Computed values

We ran r2SCAN on monoclinic LiMgGaH6 (P2/c) and found that its computed direct band gap is 3.51 eV.
As measured, Sb2S3 (phase not stated) has a formation enthalpy of -33.9 kcal/mol (lilac form; from rhombic S). When monoclinic Sb2S3 (P21/m) is calculated with r2SCAN+rVV10, the ΔHf is -0.30 eV atom⁻¹.
We ran r2SCAN on orthorhombic CaTa2O6 (Pmc21) and found that its computed direct band gap is 3.54 eV.
We ran r2SCAN on tetragonal VFeC (P4/nmm) and found that its ΔHf is -0.33 eV atom⁻¹.
When Mn3Sb2As (P63/mmc) is calculated with r2SCAN, the ΔHf is -0.27 eV atom⁻¹.
We ran r2SCAN on orthorhombic Th5C3H4 (Immm) and found that its volumetric mass density is 10.15 g/cm³, its atomisation energy per atom is 5.65 eV atom⁻¹ and its Fermi-level density of states is 0.42 per eV per atom.
In the lab, TiNi (Pm-3m) shows a bulk modulus of 140 GPa (B2). When B2 TiNi (Pm-3m) is calculated with PBE, the incompressibility is 160 GPa.
When rhombohedral Hg2P2Se6 (R-3) is calculated with r2SCAN+rVV10, the computed VBM–CBM gap is 1.25 eV.
When orthorhombic AlOF (Pmmn) (compare: mixture) is calculated with RPBE, the volume calculated with the RPBE functional is 12.63 Å3/atom and the energy of formation E_f at the RPBE level is -3.029 eV atom⁻¹.
When orthorhombic Sr6NiZnSn (Immm) is calculated with r2SCAN, the volumetric mass density is 3.94 g/cm³, the atomisation energy per atom is 2.46 eV atom⁻¹ and the Fermi-level density of states is 0.648 per eV per atom.
When rhombohedral K6Te5 (R-3) is calculated with PBE, the mean atomic volume is 45.6 Å3/atom.
When hexagonal Sc3Pt3BeSi2 (P-62m) is calculated with PBEsol, Reuss's bound at 300 K, the Reuss-averaged bulk modulus at 300 K (PBEsol) is 154 GPa.
When CeOs3Al2 (P-3m1) is calculated with r2SCAN, the computed VBM–CBM gap is 0.00 eV.
When orthorhombic YFe2AsN (Cmcm) is calculated with r2SCAN, the ΔHf is -0.80 eV atom⁻¹.
We ran HSE06 on tetragonal Tl4ZrO4 (I-4) and found that its computed direct band gap is 2.83 eV.
We ran r2SCAN+U on rhombohedral Li5Fe3O8 (R-3m) and found that its ΔHf is -1.85 eV atom⁻¹.
When Mg2Co3O6 (C2/m) is calculated with HSE06, the computed direct band gap is 3.16 eV.
When monoclinic MnFeO(AsO4) (C2/c) is calculated with r2SCAN+U, the largest atomic magnetic moment is 4.22 Bohr magnetons, the volume magnetization μ0M is 0.00 T and the energy advantage of parallel spin alignment over the best alternative arrangement is -90 meV per magnetic atom.
We ran PBE on cubic PaURu2 (F-43m) and found that its volumetric mass density is 15.63 g/cm³, its decomposition energy (negative if stable) is 174 meV/atom, its atomisation energy per atom is 6.91 eV atom⁻¹ and its Fermi-level density of states is 1.97 per eV per atom.
When orthorhombic CoPt3O6 (Cmmm) (element: Co) is calculated with harmonic phonons (r2SCAN+U, with PBEsol+U's Born charges), the RMS displacement of Co along one axis at 0 K (r2SCAN+U) is 0.0438 Å and the RMS displacement of Co along one axis at 298 K (r2SCAN+U) is 0.081 Å.
When NiMnSe2 (C2) is calculated with r2SCAN, the mean atomic volume is 22.1 Å3/atom.
Measurements on CsHSO4 (P21/c) find a formation enthalpy of -274 kcal/mol (298 K). We ran r2SCAN on monoclinic CsHSO4 (P21) and found that its ΔHf is -1.68 eV atom⁻¹.
When In2AlN3 (Cmc21) is calculated with an optimally tuned hybrid with spin-orbit coupling, the computed VBM–CBM gap is 2.18 eV.
We ran r2SCAN on orthorhombic Li2BeSiO4 (Pmn21) and found that its ΔHf is -2.79 eV atom⁻¹.